| formula | space group | system | method | DOS near E_F (about ±0.2 eV) [states/eV per atom] |
|---|---|---|---|---|
| Cu2RhAl3 | P4/mmm | on the lattice of Ru2RhAl3 | r2SCAN+rVV10 | 0.313 |